Simulation summary

When a neutral Si atom on In's site in (111)B-oriented InAs with a clean 2×2 surface (1.92 nm² simulation cell) is calculated with RPBE//r2SCAN+rVV10 (remark: r2SCAN+rVV10 missed its lab check), the segregation energy from the 6th to the 2nd atomic layer, negative if favorable is -0.35 eV and the segregation energy from the sixth to the fourth atomic layer, negative if favourable is 0.08 eV.